{"compound": "Tb3NdCe2N6", "space_group": "C2/m, No. 12", "method": "r2SCAN", "formation energy [eV atom⁻¹]": -1.80}